DFT results

[r2SCANh] monoclinic Mg₂Sr₂BaAs₄ in C2/m, #12: alloy formation enthalpy from the C2/m parent compounds Ba₃Mg₂As₄ and Sr₃Mg₂As₄ = 26.46 meV atom⁻¹